Calculated properties

bare Ru(0001), reaction Ru(tmm)(CO)3 → Ru(tmm)(CO)2* + CO* (Ru(tmm)(CO)3 = tricarbonyl(trimethylenemethane)ruthenium) at a full inhibitor layer of pinacolborane (bound by HBpin → BC6H12O2* + ½ H2; 2.5 per nm²), 1.57 nm² cell, gas at 10 Pa / transition-state theory on optB88-vdW//r2SCAN+rVV10 (remark: not checked against measurements; from a constrained structure, not a true saddle; the inhibitors move aside, over an unknown barrier; the top may be a constrained point on the way into the layer; with estimated vibrations) / lg(k/s⁻¹) for the reaction starting from the adsorbed state, 250 °C -22.5
amorphous HfO2 film surface with an areal OH density of 6.7/nm², reaction Hf(NMe2)4 → HfC8H24N4(H)* (in which the surface's O-H bond parts, with what it took from the surface in brackets; Hf(NMe2)4 = tetrakis(dimethylamido)hafnium) at a full inhibitor layer of imidazole (bound by imidazole + OH* → C3H3N2* + H2O; 3.3 per nm²), less one molecule per cell,, in-plane cell area 1.19 nm², pressure of the gas 10 Pa / transition-state theory on optB88-vdW//r2SCAN+rVV10 (remark: not checked against measurements; from a constrained structure, not a true saddle; one patch of a glass that a learned potential made; with estimated vibrations) / lg(k/s⁻¹) for the reaction starting from the adsorbed state, 250 °C 12.4
O-terminated TiN(111) with 1 ML O on the sites of the next N layer and H on 1/3 of the O atoms, reaction Ru(cymene)(chd) → C16H21Ru* + H* (by C-H scission; Ru(cymene)(chd) = (1,3-cyclohexadiene)(p-cymene)ruthenium), in-plane cell area 0.93 nm², pressure of the gas 10 Pa / transition-state theory on optB88-vdW//r2SCAN+rVV10 (remark: r2SCAN+rVV10 missed its lab check on sticking probabilities; crowded by its periodic images; with estimated vibrations) / lg(k/s⁻¹) for the reaction starting from the adsorbed state, 250 °C -14.6
bare (110) face of tungsten, reaction HfCl4 → HfCl3* + Cl* at a full inhibitor layer of 1-octanethiol (bound by OctSH → C8H17S* + ½ H2; 6.1 per nm²), in-plane cell area 1.48 nm², pressure of the gas 10 Pa / transition-state theory on rev-vdW-DF2//r2SCAN+rVV10 (remark: not checked against measurements; a higher saddle may lie on the way; an unconfirmed saddle; the product can fall back, so it assumes a further step that takes 1 s; with estimated vibrations) / base-10 logarithm of the per-site net rate in s⁻¹ at 150 °C, assuming no competing reactions -48.6 / base-10 logarithm of the per-site net rate in s⁻¹ at 250 °C, assuming no competing reactions -42.0 / base-10 logarithm of the per-site net rate in s⁻¹ at 350 °C, assuming no competing reactions -37.5
bare (111) face of copper, inhibitor layer of diethyl disulfide (bound by Et2S2 → 2 C2H5S*), 1.48 nm² supercell, coverage of 0.7 molecules/nm² / r2SCAN+rVV10 / work function Φ 4.28 eV
amorphous Al2O3 surface with 7.2 F atoms per nm², reaction Ru(EtCp)2 → Ru(EtCp)* + EtCp* (Ru(EtCp)2 = bis(ethylcyclopentadienyl)ruthenium), in-plane cell area 1.11 nm², pressure of the gas 10 Pa / transition-state theory on ωB97M-V//r2SCAN+rVV10 (remark: r2SCAN+rVV10 missed its lab check on sticking probabilities; an unconfirmed saddle; crowded by its periodic images; one patch of a glass that a learned potential made; the saddle may be that of another motion; the slab has a lower form; with estimated vibrations) / Arrhenius activation energy for reaction from the adsorbed state (250 °C) 3.55 eV / lg(k/s⁻¹) for the reaction starting from the adsorbed state, 250 °C -21.3 / lg(k_rev/s⁻¹), T = 250 °C 8.3 / log10(forward TOF / s⁻¹) at 250 °C, without the back reaction -23.3
amorphous SiO2 film surface with an areal OH density of 4.1/nm², reaction O-[C10H23Si]* + Hf(NMe2)4 → O-Hf(NMe2)3* + [C10H23Si]NMe2 (Hf(NMe2)4 = tetrakis(dimethylamido)hafnium) at a full inhibitor layer of (dimethylamino)dimethyl(octyl)silane (bound by SiMe2(nOct)(NMe2) + H* → SiC10H23* + C2H7N; 2.8 per nm²), in-plane cell area 1.45 nm², pressure of the gas 10 Pa / transition-state theory on ωB97M-V//r2SCAN+rVV10 (remark: not checked against measurements; one patch of a glass that a learned potential made; the slab has a lower form; with estimated vibrations) / lg(k/s⁻¹) for the reaction starting from the adsorbed state, 250 °C -15.2
bare (110) face of molybdenum, (1,3-cyclohexadiene)(p-cymene)ruthenium adsorbed, in-plane cell area 1.12 nm², pressure of the gas 10 Pa / transition-state theory on rev-vdW-DF2//r2SCAN+rVV10 (remark: this method missed its lab check on desorption; crowded by its periodic images; the adsorbed molecule has a nearly broken bond) / log10 of the equilibrium fractional coverage of the molecular (non-dissociated) precursor state at 250 °C, ignoring its reactions 0.0